{"formula": "reactant complex of the gas-phase reaction Ru(C2H5)Cp(CO)2 + Si(OH)(OSiH3)3 → RuCp(OH)(CO)2 + Si(OSiH3)3(CH2CH3)", "case": "singlet; second reactant: a molecular model of a lone silanol; surface modeled: silica", "xc": "ωB97X-D3(BJ)", "Si-C distance (bond that the reaction forms) [Å]": 4.09, "Si-C Mayer bond order (bond that the reaction forms)": 0.00}
{"formula": "L12 Al3Sc", "sg": "Pm-3m", "case": "Ag_{Sc}", "xc": "PBEsol", "remark": "not checked against measurements", "relaxation volume [Å³]": 1.0, "slope of the formation energy with tensile biaxial strain in the (001) plane [meV/%]": -9, "slope of the formation energy with tensile strain under uniaxial stress along [100] [meV/%]": -4}